Relaxed structures from a DFT study of these cases:
- a 2-atom Nb cluster on Mo(110), with half a layer of O in threefold hollows (2×1)
- a single Nb adatom on Mo(110), with half a layer of O in threefold hollows (2×1)
- a 3-atom Nb cluster on Mo(110), with half a layer of O in threefold hollows (2×1)

They can include metastable forms and reference structures, such as a clean host or a free molecule. Learned potentials proposed many of the starting structures, and made any amorphous part.

A slab (Mo64NbO8), relaxed in r2SCAN+rVV10 with the first 32 atoms held:
73
Lattice="10.8912 0 0 -3.6304 10.2683 0 0 0 26.3" pbc="T T F"
Mo 0.908 1.284 2
Mo 3.63 1.284 2
Mo 6.353 1.284 2
Mo 9.076 1.284 2
Mo 0 3.851 2
Mo 2.723 3.851 2
Mo 5.446 3.851 2
Mo 8.168 3.851 2
Mo -0.908 6.418 2
Mo 1.815 6.418 2
Mo 4.538 6.418 2
Mo 7.261 6.418 2
Mo -1.815 8.985 2
Mo 0.908 8.985 2
Mo 3.63 8.985 2
Mo 6.353 8.985 2
Mo 0 0 4.223
Mo 2.723 0 4.223
Mo 5.446 0 4.223
Mo 8.168 0 4.223
Mo -0.908 2.567 4.223
Mo 1.815 2.567 4.223
Mo 4.538 2.567 4.223
Mo 7.261 2.567 4.223
Mo -1.815 5.134 4.223
Mo 0.908 5.134 4.223
Mo 3.63 5.134 4.223
Mo 6.353 5.134 4.223
Mo -2.723 7.701 4.223
Mo 0 7.701 4.223
Mo 2.723 7.701 4.223
Mo 5.446 7.701 4.223
Mo 3.627 1.304 6.423
Mo 9.073 1.294 6.435
Mo 2.705 3.877 6.42
Mo 8.158 3.855 6.434
Mo 1.783 6.439 6.439
Mo 7.247 6.409 6.424
Mo 0.888 8.995 6.422
Mo 6.349 8.997 6.426
Mo 0.915 1.31 6.467
Mo 6.36 1.283 6.485
Mo 5.447 3.85 6.483
Mo -0.006 3.859 6.485
Mo -0.93 6.43 6.491
Mo 4.534 6.421 6.477
Mo -1.833 8.993 6.482
Mo 3.631 8.993 6.476
Mo 9.883 2.618 8.636
Mo 4.444 2.668 8.616
Mo 3.519 5.191 8.623
Mo 8.983 5.21 8.637
Mo 2.579 7.801 8.617
Mo -0.843 10.259 8.606
Mo 10.799 0.034 8.674
Mo 5.362 0.059 8.655
Mo 7.302 2.516 8.702
Mo 1.83 2.552 8.669
Mo 0.926 5.109 8.699
Mo 6.369 5.067 8.681
Mo 5.452 7.638 8.673
Mo 0.017 7.715 8.737
Mo 8.021 7.721 8.675
Mo 4.579 10.22 8.702
O 6.773 0.895 9.829
O 0.409 3.483 9.808
O 5.864 3.452 9.819
O 4.931 6.017 9.795
O -0.487 6.084 9.815
O 4.03 8.572 9.793
O 1.484 0.956 9.972
O -2.642 7.618 10.708
Nb -2.183 9.376 10.787

A slab (Mo64NbO8), relaxed in r2SCAN+rVV10 with the first 32 atoms held:
73
Lattice="10.8912 0 0 -3.6304 10.2683 0 0 0 26.3" pbc="T T F"
Mo 0.908 1.284 2
Mo 3.63 1.284 2
Mo 6.353 1.284 2
Mo 9.076 1.284 2
Mo 0 3.851 2
Mo 2.723 3.851 2
Mo 5.446 3.851 2
Mo 8.168 3.851 2
Mo -0.908 6.418 2
Mo 1.815 6.418 2
Mo 4.538 6.418 2
Mo 7.261 6.418 2
Mo -1.815 8.985 2
Mo 0.908 8.985 2
Mo 3.63 8.985 2
Mo 6.353 8.985 2
Mo 0 0 4.223
Mo 2.723 0 4.223
Mo 5.446 0 4.223
Mo 8.168 0 4.223
Mo -0.908 2.567 4.223
Mo 1.815 2.567 4.223
Mo 4.538 2.567 4.223
Mo 7.261 2.567 4.223
Mo -1.815 5.134 4.223
Mo 0.908 5.134 4.223
Mo 3.63 5.134 4.223
Mo 6.353 5.134 4.223
Mo -2.723 7.701 4.223
Mo 0 7.701 4.223
Mo 2.723 7.701 4.223
Mo 5.446 7.701 4.223
Mo 3.628 1.29 6.442
Mo 9.056 1.309 6.442
Mo 2.708 3.845 6.434
Mo 8.142 3.865 6.436
Mo 1.783 6.397 6.386
Mo 7.227 6.428 6.445
Mo 0.888 9.003 6.415
Mo 6.35 8.995 6.42
Mo 0.909 1.287 6.489
Mo 6.348 1.286 6.492
Mo -0.006 3.848 6.483
Mo 5.433 3.861 6.5
Mo -0.919 6.424 6.479
Mo 4.52 6.409 6.468
Mo -1.805 8.986 6.482
Mo 3.658 9.008 6.454
Mo 2.558 7.723 8.53
Mo 10.827 0.086 8.591
Mo 4.441 2.652 8.638
Mo 9.885 2.664 8.632
Mo 3.526 5.245 8.641
Mo 8.951 5.206 8.63
Mo 5.401 0.013 8.665
Mo 1.864 2.536 8.706
Mo 7.287 2.546 8.716
Mo 0.926 5.087 8.683
Mo 6.382 5.128 8.744
Mo -0.012 7.646 8.696
Mo 5.514 7.753 8.683
Mo 8.117 7.799 8.655
Mo -0.852 10.231 8.7
Mo 4.551 10.216 8.696
O 1.327 0.903 9.799
O 6.782 0.927 9.832
O 0.411 3.465 9.815
O 5.852 3.485 9.824
O -0.52 6.006 9.815
O -1.388 8.627 9.853
O 4.918 6.015 10.088
O 5.067 9.05 10.393
Nb 3.849 7.599 10.639

A slab (Mo64NbO8), relaxed in RPBE with the first 32 atoms held:
73
Lattice="10.8912 0 0 -3.6304 10.2683 0 0 0 26.3" pbc="T T F"
Mo 0.908 1.284 2
Mo 3.63 1.284 2
Mo 6.353 1.284 2
Mo 9.076 1.284 2
Mo 0 3.851 2
Mo 2.723 3.851 2
Mo 5.446 3.851 2
Mo 8.168 3.851 2
Mo -0.908 6.418 2
Mo 1.815 6.418 2
Mo 4.538 6.418 2
Mo 7.261 6.418 2
Mo -1.815 8.985 2
Mo 0.908 8.985 2
Mo 3.63 8.985 2
Mo 6.353 8.985 2
Mo 0 0 4.223
Mo 2.723 0 4.223
Mo 5.446 0 4.223
Mo 8.168 0 4.223
Mo -0.908 2.567 4.223
Mo 1.815 2.567 4.223
Mo 4.538 2.567 4.223
Mo 7.261 2.567 4.223
Mo -1.815 5.134 4.223
Mo 0.908 5.134 4.223
Mo 3.63 5.134 4.223
Mo 6.353 5.134 4.223
Mo -2.723 7.701 4.223
Mo 0 7.701 4.223
Mo 2.723 7.701 4.223
Mo 5.446 7.701 4.223
Mo 0.912 1.307 6.509
Mo 3.622 1.303 6.464
Mo 6.361 1.282 6.529
Mo 9.071 1.294 6.474
Mo 5.446 3.848 6.527
Mo -0.006 3.857 6.531
Mo 2.701 3.876 6.462
Mo 8.155 3.855 6.473
Mo -0.93 6.429 6.538
Mo 1.78 6.439 6.478
Mo 4.534 6.42 6.522
Mo 7.246 6.411 6.468
Mo -1.833 8.993 6.523
Mo 0.887 8.994 6.461
Mo 3.632 8.991 6.521
Mo 6.35 8.996 6.472
Mo 10.804 0.036 8.748
Mo 5.36 0.069 8.727
Mo 9.882 2.623 8.71
Mo 4.442 2.672 8.691
Mo 3.512 5.201 8.697
Mo 8.976 5.211 8.709
Mo 2.578 7.802 8.695
Mo -0.848 10.266 8.672
Mo 7.293 2.52 8.779
Mo 1.817 2.551 8.751
Mo 0.91 5.12 8.778
Mo 6.356 5.071 8.758
Mo 5.436 7.642 8.751
Mo 0.005 7.728 8.817
Mo 8.017 7.725 8.771
Mo 4.573 10.227 8.779
O 6.777 0.895 9.943
O 0.411 3.486 9.924
O 5.864 3.453 9.933
O 4.928 6.016 9.909
O -0.494 6.095 9.931
O 4.027 8.576 9.91
O 1.512 0.948 10.101
O 8.133 7.613 10.859
Nb -2.165 9.34 10.899

A slab (Mo64NbO8), relaxed in PBEsol with the first 32 atoms held:
73
Lattice="10.8912 0 0 -3.6304 10.2683 0 0 0 26.3" pbc="T T F"
Mo 0.908 1.284 2
Mo 3.63 1.284 2
Mo 6.353 1.284 2
Mo 9.076 1.284 2
Mo 0 3.851 2
Mo 2.723 3.851 2
Mo 5.446 3.851 2
Mo 8.168 3.851 2
Mo -0.908 6.418 2
Mo 1.815 6.418 2
Mo 4.538 6.418 2
Mo 7.261 6.418 2
Mo -1.815 8.985 2
Mo 0.908 8.985 2
Mo 3.63 8.985 2
Mo 6.353 8.985 2
Mo 0 0 4.223
Mo 2.723 0 4.223
Mo 5.446 0 4.223
Mo 8.168 0 4.223
Mo -0.908 2.567 4.223
Mo 1.815 2.567 4.223
Mo 4.538 2.567 4.223
Mo 7.261 2.567 4.223
Mo -1.815 5.134 4.223
Mo 0.908 5.134 4.223
Mo 3.63 5.134 4.223
Mo 6.353 5.134 4.223
Mo -2.723 7.701 4.223
Mo 0 7.701 4.223
Mo 2.723 7.701 4.223
Mo 5.446 7.701 4.223
Mo 0.902 1.317 6.421
Mo 3.627 1.309 6.409
Mo 9.058 1.292 6.402
Mo 2.697 3.871 6.414
Mo 8.16 3.86 6.412
Mo 1.787 6.443 6.432
Mo 7.231 6.404 6.397
Mo -1.823 9.004 6.424
Mo 0.892 8.989 6.412
Mo 6.348 8.978 6.431
Mo 6.354 1.289 6.458
Mo -0.006 3.858 6.463
Mo 5.438 3.85 6.461
Mo -0.917 6.427 6.461
Mo 4.52 6.421 6.459
Mo 3.631 8.984 6.47
Mo 2.767 0.003 8.526
Mo 8.087 7.668 8.529
Mo 5.354 0.057 8.606
Mo 10.829 0.14 8.554
Mo 1.811 2.539 8.637
Mo 7.283 2.53 8.645
Mo 9.894 2.65 8.598
Mo 4.444 2.673 8.584
Mo 6.349 5.073 8.623
Mo 3.546 5.248 8.586
Mo 8.996 5.213 8.6
Mo 2.614 7.815 8.603
Mo 0.918 5.12 8.653
Mo -0.056 7.726 8.732
Mo 5.483 7.688 8.726
Mo 4.561 10.243 8.65
O 6.776 0.906 9.768
O 0.426 3.475 9.772
O 5.874 3.454 9.768
O 4.958 5.985 9.787
O -0.462 6.053 9.8
O 4.035 8.616 9.792
O 1.497 0.832 9.948
O 7.044 7.916 10.304
Nb -2.44 9.188 10.537

A slab (Mo64Nb2O8), relaxed in r2SCAN+rVV10 with the first 32 atoms held:
74
Lattice="10.8912 0 0 -3.6304 10.2683 0 0 0 26.3" pbc="T T F"
Mo 0.908 1.284 2
Mo 3.63 1.284 2
Mo 6.353 1.284 2
Mo 9.076 1.284 2
Mo 0 3.851 2
Mo 2.723 3.851 2
Mo 5.446 3.851 2
Mo 8.168 3.851 2
Mo -0.908 6.418 2
Mo 1.815 6.418 2
Mo 4.538 6.418 2
Mo 7.261 6.418 2
Mo -1.815 8.985 2
Mo 0.908 8.985 2
Mo 3.63 8.985 2
Mo 6.353 8.985 2
Mo 0 0 4.223
Mo 2.723 0 4.223
Mo 5.446 0 4.223
Mo 8.168 0 4.223
Mo -0.908 2.567 4.223
Mo 1.815 2.567 4.223
Mo 4.538 2.567 4.223
Mo 7.261 2.567 4.223
Mo -1.815 5.134 4.223
Mo 0.908 5.134 4.223
Mo 3.63 5.134 4.223
Mo 6.353 5.134 4.223
Mo -2.723 7.701 4.223
Mo 0 7.701 4.223
Mo 2.723 7.701 4.223
Mo 5.446 7.701 4.223
Mo 3.63 1.293 6.442
Mo 9.064 1.29 6.444
Mo 1.79 6.428 6.441
Mo 7.23 6.408 6.415
Mo 0.888 8.993 6.411
Mo 3.624 8.999 6.442
Mo 6.35 8.986 6.412
Mo 0.915 1.295 6.481
Mo 6.346 1.285 6.482
Mo 5.432 3.842 6.461
Mo -0.013 3.858 6.493
Mo 2.708 3.864 6.457
Mo 8.166 3.857 6.452
Mo -0.921 6.421 6.502
Mo 4.521 6.398 6.451
Mo -1.785 9.004 6.463
Mo 2.623 7.756 8.509
Mo 2.792 0 8.6
Mo 5.463 0.025 8.635
Mo 10.821 0.084 8.615
Mo 4.446 2.678 8.621
Mo 9.928 2.681 8.639
Mo 6.363 5.041 8.645
Mo 8.047 7.748 8.616
Mo 4.612 10.232 8.62
Mo 1.841 2.498 8.697
Mo 7.334 2.55 8.695
Mo 0.944 5.099 8.705
Mo 3.562 5.284 8.661
Mo 5.333 7.724 8.655
Mo 8.968 5.276 8.76
Mo 0.025 7.704 8.785
O 6.862 0.877 9.799
O 5.867 3.405 9.818
O 0.475 3.454 9.841
O -0.394 6.027 9.891
O 5.098 6.032 10.016
O 1.367 0.72 10.081
O -0.235 9.002 10.412
Nb 6.858 6.831 10.713
Nb -2.099 9.098 10.764
O 7.775 7.991 11.95

A slab (Mo64Nb2O8), relaxed in RPBE with the first 32 atoms held:
74
Lattice="10.8912 0 0 -3.6304 10.2683 0 0 0 26.3" pbc="T T F"
Mo 0.908 1.284 2
Mo 3.63 1.284 2
Mo 6.353 1.284 2
Mo 9.076 1.284 2
Mo 0 3.851 2
Mo 2.723 3.851 2
Mo 5.446 3.851 2
Mo 8.168 3.851 2
Mo -0.908 6.418 2
Mo 1.815 6.418 2
Mo 4.538 6.418 2
Mo 7.261 6.418 2
Mo -1.815 8.985 2
Mo 0.908 8.985 2
Mo 3.63 8.985 2
Mo 6.353 8.985 2
Mo 0 0 4.223
Mo 2.723 0 4.223
Mo 5.446 0 4.223
Mo 8.168 0 4.223
Mo -0.908 2.567 4.223
Mo 1.815 2.567 4.223
Mo 4.538 2.567 4.223
Mo 7.261 2.567 4.223
Mo -1.815 5.134 4.223
Mo 0.908 5.134 4.223
Mo 3.63 5.134 4.223
Mo 6.353 5.134 4.223
Mo -2.723 7.701 4.223
Mo 0 7.701 4.223
Mo 2.723 7.701 4.223
Mo 5.446 7.701 4.223
Mo 0.916 1.292 6.521
Mo 3.628 1.291 6.486
Mo 6.347 1.286 6.524
Mo 9.066 1.291 6.485
Mo 5.435 3.845 6.506
Mo -0.012 3.858 6.537
Mo 2.708 3.863 6.498
Mo 8.162 3.858 6.498
Mo 1.787 6.429 6.48
Mo 4.524 6.401 6.491
Mo 7.232 6.411 6.461
Mo -1.788 8.999 6.512
Mo 0.883 8.995 6.453
Mo 3.625 9 6.478
Mo 6.352 8.985 6.452
Mo -0.921 6.421 6.552
Mo 2.622 7.76 8.579
Mo 2.786 0.002 8.689
Mo 5.466 0.03 8.706
Mo 10.829 0.082 8.695
Mo 4.451 2.682 8.695
Mo 9.93 2.684 8.713
Mo 6.353 5.048 8.734
Mo 3.558 5.285 8.732
Mo 5.338 7.723 8.73
Mo 8.044 7.751 8.712
Mo 4.615 10.23 8.689
Mo 1.837 2.505 8.769
Mo 7.328 2.546 8.777
Mo 0.937 5.106 8.783
Mo 8.969 5.275 8.847
Mo 0.021 7.71 8.876
O 6.875 0.854 9.914
O 5.87 3.402 9.938
O 0.486 3.454 9.952
O -0.389 6.028 10.012
O 5.087 6.051 10.148
O 1.357 0.715 10.223
O -0.199 9.004 10.555
Nb 6.869 6.819 10.838
Nb -2.073 9.094 10.897
O 7.783 7.981 12.101

A slab (Mo64Nb2O8), relaxed in PBEsol with the first 32 atoms held:
74
Lattice="10.8912 0 0 -3.6304 10.2683 0 0 0 26.3" pbc="T T F"
Mo 0.908 1.284 2
Mo 3.63 1.284 2
Mo 6.353 1.284 2
Mo 9.076 1.284 2
Mo 0 3.851 2
Mo 2.723 3.851 2
Mo 5.446 3.851 2
Mo 8.168 3.851 2
Mo -0.908 6.418 2
Mo 1.815 6.418 2
Mo 4.538 6.418 2
Mo 7.261 6.418 2
Mo -1.815 8.985 2
Mo 0.908 8.985 2
Mo 3.63 8.985 2
Mo 6.353 8.985 2
Mo 0 0 4.223
Mo 2.723 0 4.223
Mo 5.446 0 4.223
Mo 8.168 0 4.223
Mo -0.908 2.567 4.223
Mo 1.815 2.567 4.223
Mo 4.538 2.567 4.223
Mo 7.261 2.567 4.223
Mo -1.815 5.134 4.223
Mo 0.908 5.134 4.223
Mo 3.63 5.134 4.223
Mo 6.353 5.134 4.223
Mo -2.723 7.701 4.223
Mo 0 7.701 4.223
Mo 2.723 7.701 4.223
Mo 5.446 7.701 4.223
Mo 3.631 1.294 6.422
Mo 9.066 1.293 6.424
Mo 5.43 3.843 6.434
Mo 2.707 3.865 6.442
Mo 8.164 3.858 6.433
Mo 1.79 6.428 6.421
Mo 4.521 6.401 6.43
Mo 7.229 6.407 6.39
Mo -1.786 9.005 6.439
Mo 0.885 8.994 6.394
Mo 3.623 9.002 6.423
Mo 6.351 8.986 6.395
Mo 0.915 1.295 6.453
Mo 6.344 1.286 6.458
Mo -0.014 3.859 6.466
Mo -0.921 6.42 6.479
Mo 2.622 7.759 8.477
Mo 2.785 0.001 8.562
Mo 5.468 0.029 8.591
Mo 10.827 0.091 8.575
Mo 1.825 2.497 8.648
Mo 7.326 2.549 8.649
Mo 4.451 2.685 8.574
Mo 9.932 2.693 8.595
Mo 6.35 5.042 8.598
Mo 3.572 5.298 8.625
Mo 5.327 7.722 8.608
Mo 8.049 7.749 8.566
Mo 4.609 10.237 8.574
Mo 0.937 5.105 8.657
Mo 8.971 5.278 8.72
Mo 0.019 7.705 8.741
O 6.871 0.876 9.751
O 5.879 3.405 9.769
O 0.485 3.461 9.792
O -0.396 6.025 9.841
O 1.373 0.724 10.029
O 5.111 6.042 9.969
O -0.245 9.006 10.345
Nb 6.893 6.807 10.64
Nb -2.111 9.096 10.702
O 7.801 7.954 11.885

A slab (Mo64Nb3O8), relaxed in r2SCAN+rVV10 with the first 32 atoms held:
75
Lattice="10.8912 0 0 -3.6304 10.2683 0 0 0 26.3" pbc="T T F"
Mo 0.908 1.284 2
Mo 3.63 1.284 2
Mo 6.353 1.284 2
Mo 9.076 1.284 2
Mo 0 3.851 2
Mo 2.723 3.851 2
Mo 5.446 3.851 2
Mo 8.168 3.851 2
Mo -0.908 6.418 2
Mo 1.815 6.418 2
Mo 4.538 6.418 2
Mo 7.261 6.418 2
Mo -1.815 8.985 2
Mo 0.908 8.985 2
Mo 3.63 8.985 2
Mo 6.353 8.985 2
Mo 0 0 4.223
Mo 2.723 0 4.223
Mo 5.446 0 4.223
Mo 8.168 0 4.223
Mo -0.908 2.567 4.223
Mo 1.815 2.567 4.223
Mo 4.538 2.567 4.223
Mo 7.261 2.567 4.223
Mo -1.815 5.134 4.223
Mo 0.908 5.134 4.223
Mo 3.63 5.134 4.223
Mo 6.353 5.134 4.223
Mo -2.723 7.701 4.223
Mo 0 7.701 4.223
Mo 2.723 7.701 4.223
Mo 5.446 7.701 4.223
Mo 3.632 1.284 6.432
Mo 9.075 1.313 6.429
Mo 2.7 3.839 6.414
Mo 8.137 3.868 6.444
Mo -0.918 6.431 6.443
Mo 1.817 6.411 6.413
Mo 7.226 6.432 6.428
Mo 6.361 8.984 6.434
Mo 0.896 1.269 6.451
Mo 6.344 1.311 6.47
Mo -0.012 3.834 6.458
Mo 5.432 3.856 6.497
Mo 4.561 6.433 6.477
Mo -1.821 8.981 6.481
Mo 0.909 8.977 6.458
Mo 3.631 8.997 6.457
Mo 8.969 5.178 8.507
Mo 8.263 0.017 8.569
Mo 5.384 0.131 8.61
Mo 10.834 0.061 8.625
Mo 1.815 2.441 8.614
Mo 3.48 5.15 8.616
Mo 0.788 5.152 8.648
Mo 0.059 7.636 8.636
Mo -2.726 7.734 8.644
Mo 7.284 2.54 8.707
Mo 9.927 2.722 8.661
Mo 2.709 7.742 8.68
Mo 5.453 7.716 8.679
Mo -0.807 10.251 8.695
Mo 4.451 2.696 8.759
Mo 6.361 5.16 8.788
O 1.335 0.828 9.822
O -1.299 8.566 9.798
O 5.964 3.464 9.904
O 6.896 0.82 9.988
O 0.572 3.46 10.001
O 6.118 6.438 10.438
Nb 2.418 4.081 10.678
Nb 3.435 9.192 10.693
Nb 4.326 6.368 11.039
O 3.486 4.942 12.008
O 3.915 7.939 12.051

A slab (Mo64Nb3O8), relaxed in RPBE with the first 32 atoms held:
75
Lattice="10.8912 0 0 -3.6304 10.2683 0 0 0 26.3" pbc="T T F"
Mo 0.908 1.284 2
Mo 3.63 1.284 2
Mo 6.353 1.284 2
Mo 9.076 1.284 2
Mo 0 3.851 2
Mo 2.723 3.851 2
Mo 5.446 3.851 2
Mo 8.168 3.851 2
Mo -0.908 6.418 2
Mo 1.815 6.418 2
Mo 4.538 6.418 2
Mo 7.261 6.418 2
Mo -1.815 8.985 2
Mo 0.908 8.985 2
Mo 3.63 8.985 2
Mo 6.353 8.985 2
Mo 0 0 4.223
Mo 2.723 0 4.223
Mo 5.446 0 4.223
Mo 8.168 0 4.223
Mo -0.908 2.567 4.223
Mo 1.815 2.567 4.223
Mo 4.538 2.567 4.223
Mo 7.261 2.567 4.223
Mo -1.815 5.134 4.223
Mo 0.908 5.134 4.223
Mo 3.63 5.134 4.223
Mo 6.353 5.134 4.223
Mo -2.723 7.701 4.223
Mo 0 7.701 4.223
Mo 2.723 7.701 4.223
Mo 5.446 7.701 4.223
Mo 0.899 1.271 6.495
Mo 3.629 1.284 6.477
Mo 6.343 1.31 6.511
Mo 9.072 1.311 6.469
Mo -0.009 3.835 6.496
Mo 2.702 3.841 6.461
Mo 5.431 3.857 6.545
Mo 8.135 3.868 6.482
Mo -0.917 6.431 6.478
Mo 1.82 6.412 6.454
Mo 4.558 6.43 6.525
Mo 7.222 6.435 6.469
Mo -1.82 8.982 6.525
Mo 0.91 8.978 6.501
Mo 3.632 8.994 6.503
Mo 6.358 8.983 6.476
Mo 8.259 0.015 8.647
Mo 8.967 5.182 8.575
Mo 5.389 0.124 8.69
Mo 10.836 0.067 8.697
Mo 1.81 2.449 8.702
Mo 9.92 2.724 8.731
Mo 0.792 5.152 8.721
Mo 3.48 5.156 8.712
Mo 0.057 7.633 8.705
Mo -2.727 7.738 8.719
Mo 7.279 2.544 8.783
Mo 4.453 2.692 8.84
Mo 2.706 7.743 8.767
Mo 5.445 7.72 8.775
Mo -0.812 10.244 8.777
Mo 6.358 5.166 8.878
O 1.337 0.823 9.937
O -1.292 8.544 9.916
O 5.973 3.466 10.02
O 6.915 0.826 10.11
O 0.566 3.476 10.128
O 6.145 6.449 10.575
Nb 2.43 4.074 10.8
Nb 3.435 9.191 10.813
Nb 4.341 6.372 11.176
O 3.514 4.915 12.153
O 3.902 7.945 12.206

A slab (Mo64Nb3O8), relaxed in PBEsol with the first 32 atoms held:
75
Lattice="10.8912 0 0 -3.6304 10.2683 0 0 0 26.3" pbc="T T F"
Mo 0.908 1.284 2
Mo 3.63 1.284 2
Mo 6.353 1.284 2
Mo 9.076 1.284 2
Mo 0 3.851 2
Mo 2.723 3.851 2
Mo 5.446 3.851 2
Mo 8.168 3.851 2
Mo -0.908 6.418 2
Mo 1.815 6.418 2
Mo 4.538 6.418 2
Mo 7.261 6.418 2
Mo -1.815 8.985 2
Mo 0.908 8.985 2
Mo 3.63 8.985 2
Mo 6.353 8.985 2
Mo 0 0 4.223
Mo 2.723 0 4.223
Mo 5.446 0 4.223
Mo 8.168 0 4.223
Mo -0.908 2.567 4.223
Mo 1.815 2.567 4.223
Mo 4.538 2.567 4.223
Mo 7.261 2.567 4.223
Mo -1.815 5.134 4.223
Mo 0.908 5.134 4.223
Mo 3.63 5.134 4.223
Mo 6.353 5.134 4.223
Mo -2.723 7.701 4.223
Mo 0 7.701 4.223
Mo 2.723 7.701 4.223
Mo 5.446 7.701 4.223
Mo 0.895 1.268 6.425
Mo 3.631 1.285 6.415
Mo 6.344 1.312 6.446
Mo 9.076 1.317 6.409
Mo -0.012 3.837 6.436
Mo 2.7 3.837 6.39
Mo 8.136 3.869 6.425
Mo -0.919 6.432 6.423
Mo 1.817 6.412 6.395
Mo 7.223 6.434 6.411
Mo 0.91 8.981 6.437
Mo 3.629 8.996 6.431
Mo 6.36 8.984 6.413
Mo 5.433 3.856 6.475
Mo 4.561 6.432 6.452
Mo -1.822 8.982 6.459
Mo 8.261 0.02 8.522
Mo 8.967 5.18 8.476
Mo 5.389 0.129 8.574
Mo 10.839 0.067 8.576
Mo 1.807 2.443 8.571
Mo -0.959 2.732 8.62
Mo 0.783 5.149 8.6
Mo 3.484 5.151 8.568
Mo 0.052 7.64 8.586
Mo -2.724 7.738 8.602
Mo 2.709 7.742 8.631
Mo 5.441 7.721 8.64
Mo 7.269 2.536 8.658
Mo 4.451 2.698 8.72
Mo 6.36 5.161 8.746
Mo -0.816 10.244 8.652
O 1.348 0.828 9.771
O -1.295 8.564 9.751
O 6.915 0.822 9.927
O 0.58 3.466 9.949
O 5.963 3.463 9.852
O 6.104 6.454 10.365
Nb 2.432 4.078 10.612
Nb 3.444 9.185 10.625
Nb 4.307 6.377 10.969
O 3.491 4.939 11.94
O 3.888 7.934 11.994
